Computed values

clean Si(100)-p(2×2) buckled-dimer surface after addition of 1.7 F atoms per nm², recoil ejection of SiF from the surface, surface-normal impulse toward the vacuum on all of SiF, linked to the slab by 3 Si–Si bonds, its Si located 1.51 Å below the uppermost atom, 1.18 nm² cell at 0 K by r2SCAN -> mean length of its Si-Si bonds to the surface (before the kick) 2.37 Å, Si-F bond length within the group (before the kick) 1.62 Å, total Bader charge of the group (before the kick) 0.00 e